Simulation summary

r2SCAN+D3(BJ)-ATM predicts that the (010) surface of Ga3AlAs2P2 (Cm) (7.9 Å film) has a surface energy of 0.95 J/m².

LDA gives the zinc-blende AlP(110) surface (F-43m) (3.8 Å film) a surface energy of 0.89 J/m².

LDA gives the ferroelectric NaNO2(010) surface (10.8 Å film) a surface energy of 0.53 J/m².

PBEsol gives the Hg4ZnS5(11-20) surface (R3m) (8.3 Å film) (remark: doubtful: it includes the strain energy of another functional's geometry) a surface energy of 0.23 J/m².

PBE predicts that the WGeSi(100) surface (I4mm) (8.2 Å film) has a surface energy of 2.21 J/m².

PBE gives the fcc In(110) surface (11.8 Å film) a surface energy of 0.40 J/m². Measurements on In (I4/mmm) find a mean surface energy of 0.63 J/m² (generally measured just below melting point).

SevenNet-l3i5 (machine-learned potential) gives the NiSi2(0001) surface (P-3m1) (15.9 Å film) a surface energy of 1.16 J/m².

Tersoff (force field) predicts that the SiO2(100) surface (Pna2_1) (10.2 Å film) has a surface energy of 1.96 J/m². As measured, SiO2 (amorphous) has a mean surface energy of 0.26 J/m² (296 K, total surface energy, anhydrous, heat of solution).

PBEsol gives the (11-20) surface of Cu2CdSn (P-6m2) (8.4 Å film) (remark: doubtful: it includes the strain energy of another functional's geometry) a surface energy of 0.92 J/m².

SevenNet-0 (machine-learned potential) gives the double perovskite Sr2MgWO6(100) surface (I4/m) (8.4 Å film) a surface energy of 1.22 J/m².

LAK gives the (11-20) surface of wurtzite AlSb (P63mc) (6.5 Å film) (remark: doubtful: it includes the strain energy of another functional's geometry) a surface energy of 0.63 J/m².

PBE gives the hexagonal La2O3(0001) surface (18.5 Å film) a surface energy of 0.63 J/m².

PW91 predicts that the In2NP(11-20) surface (P3m1) (7.8 Å film) has a surface energy of 0.42 J/m².

PBEsol predicts that the Hf2NbN3(001) surface (Immm) (9.5 Å film) has a surface energy of 2.96 J/m².

PET-MAD-S 1.6 (machine-learned potential) gives the Ca2AgZn(010) surface (Amm2) (6.1 Å film) a surface energy of 0.75 J/m².

PW91 gives the CsRbH2(11-20) surface (R-3m) (4.4 Å film) (remark: doubtful: it includes the strain energy of another functional's geometry) a surface energy of 0.17 J/m².